Relaxed structures from a DFT study of SiMe3Cl adsorbed on InP(100)-(2×2), ending in P dimers with one H each

They can include metastable forms and reference structures, such as a clean host or a free molecule. Learned potentials proposed many of the starting structures, and made any amorphous part.

A slab (C3ClH17In32P40Si), relaxed in r2SCAN+rVV10 with the first 36 atoms held:
94
Lattice="11.7716 0 0 0 11.7716 0 0 0 35" pbc="T T F"
H 9.888 3.954 5
H 4.827 4.875 5
H 4.002 9.84 5
H 10.713 10.761 5
P 0.841 0.858 5.992
P 7.988 2.084 5.992
P 6.727 6.744 5.992
P 2.102 7.97 5.992
P 9.548 3.659 6.342
P 5.167 5.169 6.342
P 3.662 9.545 6.342
P 11.052 11.055 6.342
In 8.865 0.208 7.516
In 11.735 2.735 7.516
In 6.096 2.969 7.502
In 8.619 5.86 7.502
In 2.979 6.093 7.516
In 5.849 8.621 7.516
In 0.21 8.854 7.502
In 2.733 11.746 7.502
P 4.414 1.472 8.81
P 10.3 7.357 8.81
P 1.472 4.414 8.851
P 7.357 10.3 8.851
P 7.357 4.414 9.139
P 1.472 10.3 9.139
P 10.3 1.472 9.177
P 4.414 7.357 9.177
In 0 0 10.48
In 5.886 0 10.48
In 2.943 2.943 10.48
In 8.829 2.943 10.48
In 0 5.886 10.48
In 5.886 5.886 10.48
In 2.943 8.829 10.48
In 8.829 8.829 10.48
P 4.468 4.345 11.946
P 10.245 4.487 11.946
P 10.354 10.23 11.947
P 4.361 10.37 11.944
P 1.542 1.417 11.955
P 7.286 1.526 11.959
P 7.429 7.303 11.958
P 1.4 7.412 11.959
In 0.004 2.961 13.243
In 2.938 5.869 13.249
In 5.891 8.847 13.246
In 8.823 11.753 13.249
In 5.856 2.937 13.592
In 8.861 5.898 13.592
In 11.748 8.828 13.594
In 2.963 11.77 13.587
P 10.31 1.463 14.617
P 4.404 7.37 14.62
P 1.472 4.41 14.655
P 7.355 10.299 14.66
P 7.358 4.419 15.126
P 1.471 10.303 15.135
P 4.407 1.465 15.176
P 10.303 7.364 15.19
In 8.896 2.695 16.322
In 5.82 6.142 16.326
In 11.705 0.242 16.365
In 2.678 2.991 16.371
In 0.259 5.819 16.37
In 3.002 8.587 16.364
In 8.573 8.899 16.382
In 6.126 11.703 16.372
P 11.038 3.668 17.518
P 3.69 5.137 17.503
P 5.159 9.542 17.538
P 9.53 11.082 17.523
P 7.974 0.872 17.875
P 0.818 2.102 17.901
P 2.141 6.702 17.879
P 6.716 7.973 17.892
H 4.04 4.824 18.839
H 10.684 3.987 18.852
H 4.813 9.857 18.874
H 9.878 10.787 18.86
Cl 1.217 10.131 19
H 11.349 7.206 19.338
H 10.072 8.441 19.385
C 10.853 7.949 19.968
Si 0.324 9.157 20.641
H 10.365 7.419 20.791
H 2.188 7.581 20.911
H 10.534 11.033 21.096
C 1.695 8.309 21.556
C 11.299 10.494 21.658
H 2.441 9.027 21.902
H 0.27 11.22 21.994
H 1.3 7.783 22.43
H 10.824 10.059 22.541

A slab (C3ClH17In32P40Si), relaxed in r2SCAN+rVV10 with the first 36 atoms held:
94
Lattice="11.7716 0 0 0 11.7716 0 0 0 35" pbc="T T F"
H 9.888 3.954 5
H 4.827 4.875 5
H 4.002 9.84 5
H 10.713 10.761 5
P 0.841 0.858 5.992
P 7.988 2.084 5.992
P 6.727 6.744 5.992
P 2.102 7.97 5.992
P 9.548 3.659 6.342
P 5.167 5.169 6.342
P 3.662 9.545 6.342
P 11.052 11.055 6.342
In 8.865 0.208 7.516
In 11.735 2.735 7.516
In 6.096 2.969 7.502
In 8.619 5.86 7.502
In 2.979 6.093 7.516
In 5.849 8.621 7.516
In 0.21 8.854 7.502
In 2.733 11.746 7.502
P 4.414 1.472 8.81
P 10.3 7.357 8.81
P 1.472 4.414 8.851
P 7.357 10.3 8.851
P 7.357 4.414 9.139
P 1.472 10.3 9.139
P 10.3 1.472 9.177
P 4.414 7.357 9.177
In 0 0 10.48
In 5.886 0 10.48
In 2.943 2.943 10.48
In 8.829 2.943 10.48
In 0 5.886 10.48
In 5.886 5.886 10.48
In 2.943 8.829 10.48
In 8.829 8.829 10.48
P 4.467 4.345 11.944
P 10.246 4.486 11.946
P 10.355 10.229 11.946
P 4.36 10.37 11.946
P 1.542 1.418 11.959
P 7.287 1.527 11.955
P 7.429 7.303 11.959
P 1.4 7.412 11.958
In 0.006 2.963 13.249
In 2.937 5.868 13.246
In 5.89 8.847 13.248
In 8.824 11.755 13.244
In 2.972 0.007 13.591
In 5.865 2.945 13.587
In 8.852 5.887 13.594
In 11.739 8.818 13.593
P 10.289 1.482 14.617
P 4.423 7.346 14.619
P 1.472 4.417 14.661
P 7.356 10.305 14.655
P 7.356 4.413 15.134
P 1.469 10.297 15.126
P 4.421 1.48 15.175
P 10.296 7.352 15.19
In 11.703 0.251 16.323
In 3.007 8.574 16.325
In 8.894 2.703 16.365
In 2.701 3.014 16.372
In 0.254 5.817 16.383
In 5.825 6.13 16.363
In 8.569 8.897 16.37
In 6.15 11.726 16.37
P 11.068 3.636 17.525
P 3.668 5.175 17.538
P 5.137 9.58 17.502
P 9.562 11.049 17.518
P 8.009 0.843 17.9
P 0.853 2.074 17.876
P 2.111 6.743 17.892
P 6.685 8.015 17.877
H 4.787 9.894 18.838
H 10.719 3.931 18.863
H 4.014 4.86 18.874
H 9.915 10.73 18.852
Cl 7.61 4.597 18.983
H 10.505 6.288 19.431
H 9.233 7.527 19.378
C 9.717 6.777 20.008
Si 8.464 5.564 20.649
H 10.194 7.298 20.843
H 6.585 7.13 20.887
H 10.025 3.696 21.124
C 7.069 6.401 21.54
C 9.242 4.222 21.672
H 6.32 5.678 21.866
H 8.496 3.487 21.979
H 7.442 6.925 22.424
H 9.691 4.648 22.573

A slab (C3ClH17In32P40Si), relaxed in r2SCAN+rVV10 with the first 36 atoms held:
94
Lattice="11.7716 0 0 0 11.7716 0 0 0 35" pbc="T T F"
H 9.888 3.954 5
H 4.827 4.875 5
H 4.002 9.84 5
H 10.713 10.761 5
P 0.841 0.858 5.992
P 7.988 2.084 5.992
P 6.727 6.744 5.992
P 2.102 7.97 5.992
P 9.548 3.659 6.342
P 5.167 5.169 6.342
P 3.662 9.545 6.342
P 11.052 11.055 6.342
In 8.865 0.208 7.516
In 11.735 2.735 7.516
In 6.096 2.969 7.502
In 8.619 5.86 7.502
In 2.979 6.093 7.516
In 5.849 8.621 7.516
In 0.21 8.854 7.502
In 2.733 11.746 7.502
P 4.414 1.472 8.81
P 10.3 7.357 8.81
P 1.472 4.414 8.851
P 7.357 10.3 8.851
P 7.357 4.414 9.139
P 1.472 10.3 9.139
P 10.3 1.472 9.177
P 4.414 7.357 9.177
In 0 0 10.48
In 5.886 0 10.48
In 2.943 2.943 10.48
In 8.829 2.943 10.48
In 0 5.886 10.48
In 5.886 5.886 10.48
In 2.943 8.829 10.48
In 8.829 8.829 10.48
P 4.468 4.345 11.944
P 10.247 4.485 11.946
P 10.356 10.229 11.946
P 4.36 10.371 11.947
P 1.542 1.416 11.958
P 7.286 1.526 11.955
P 7.428 7.304 11.959
P 1.401 7.412 11.958
In 0.012 2.968 13.248
In 2.933 5.863 13.246
In 5.895 8.852 13.249
In 8.817 11.747 13.243
In 2.975 0.01 13.594
In 5.851 2.931 13.587
In 8.855 5.89 13.591
In 11.75 8.828 13.592
P 10.295 1.473 14.605
P 4.412 7.357 14.612
P 1.484 4.405 14.668
P 7.348 10.312 14.666
P 7.35 4.409 15.125
P 1.477 10.304 15.14
P 4.416 1.472 15.185
P 10.304 7.36 15.175
In 11.7 0.259 16.329
In 8.879 2.681 16.328
In 5.813 6.126 16.331
In 3.017 8.577 16.343
In 2.699 2.999 16.404
In 0.258 5.826 16.365
In 8.578 8.894 16.362
In 6.128 11.71 16.406
P 11.011 3.682 17.502
P 3.667 5.171 17.537
P 5.185 9.521 17.524
P 9.562 11.051 17.518
P 8.008 0.844 17.899
P 0.792 2.122 17.876
P 2.109 6.739 17.892
P 6.735 7.953 17.875
H 10.663 3.997 18.837
H 4.018 4.862 18.873
H 4.857 9.835 18.863
H 9.917 10.732 18.852
Cl 4.21 1.179 19.037
H 2.51 10.026 19.346
H 1.28 11.307 19.277
C 2.003 10.803 19.923
Si 3.196 0.263 20.642
H 1.449 10.309 20.726
H 1.615 2.125 20.903
H 5.054 10.459 21.118
C 2.33 1.623 21.557
C 4.507 11.22 21.677
H 3.041 2.363 21.927
H 5.23 0.183 22.037
H 1.785 1.216 22.414
H 4.053 10.737 22.546

A slab (C3ClH17In32P40Si), relaxed in r2SCAN+rVV10 with the first 36 atoms held:
94
Lattice="11.7716 0 0 0 11.7716 0 0 0 35" pbc="T T F"
H 9.888 3.954 5
H 4.827 4.875 5
H 4.002 9.84 5
H 10.713 10.761 5
P 0.841 0.858 5.992
P 7.988 2.084 5.992
P 6.727 6.744 5.992
P 2.102 7.97 5.992
P 9.548 3.659 6.342
P 5.167 5.169 6.342
P 3.662 9.545 6.342
P 11.052 11.055 6.342
In 8.865 0.208 7.516
In 11.735 2.735 7.516
In 6.096 2.969 7.502
In 8.619 5.86 7.502
In 2.979 6.093 7.516
In 5.849 8.621 7.516
In 0.21 8.854 7.502
In 2.733 11.746 7.502
P 4.414 1.472 8.81
P 10.3 7.357 8.81
P 1.472 4.414 8.851
P 7.357 10.3 8.851
P 7.357 4.414 9.139
P 1.472 10.3 9.139
P 10.3 1.472 9.177
P 4.414 7.357 9.177
In 0 0 10.48
In 5.886 0 10.48
In 2.943 2.943 10.48
In 8.829 2.943 10.48
In 0 5.886 10.48
In 5.886 5.886 10.48
In 2.943 8.829 10.48
In 8.829 8.829 10.48
P 4.469 4.344 11.944
P 10.246 4.486 11.947
P 10.355 10.229 11.946
P 4.361 10.37 11.946
P 1.542 1.417 11.959
P 7.287 1.527 11.955
P 7.429 7.303 11.959
P 1.401 7.412 11.958
In 0.006 2.962 13.249
In 2.939 5.868 13.245
In 5.891 8.846 13.249
In 8.825 11.755 13.243
In 2.973 0.007 13.591
In 5.867 2.945 13.588
In 8.853 5.887 13.595
In 11.74 8.818 13.592
P 10.29 1.482 14.618
P 4.425 7.345 14.62
P 1.474 4.416 14.659
P 7.357 10.306 14.654
P 7.358 4.413 15.138
P 1.47 10.296 15.125
P 4.422 1.479 15.175
P 10.298 7.352 15.189
In 11.704 0.25 16.322
In 3.009 8.574 16.325
In 8.897 2.703 16.367
In 2.703 3.013 16.37
In 0.257 5.816 16.379
In 5.828 6.13 16.365
In 8.57 8.897 16.369
In 6.151 11.726 16.369
P 11.073 3.635 17.522
P 3.67 5.174 17.538
P 5.139 9.579 17.502
P 9.562 11.05 17.519
P 8.009 0.844 17.901
P 0.856 2.072 17.874
P 2.113 6.742 17.891
P 6.688 8.015 17.878
H 4.79 9.893 18.838
H 10.727 3.932 18.859
H 4.013 4.858 18.874
H 9.916 10.731 18.852
Cl 7.682 4.642 19.04
H 10.607 6.34 19.324
H 9.326 7.57 19.255
C 9.833 6.851 19.902
Si 8.607 5.66 20.634
H 10.333 7.41 20.698
H 6.746 7.242 20.913
H 10.194 3.811 21.113
C 7.258 6.53 21.563
C 9.433 4.358 21.672
H 6.523 5.82 21.945
H 8.703 3.634 22.04
H 7.675 7.077 22.412
H 9.918 4.82 22.535
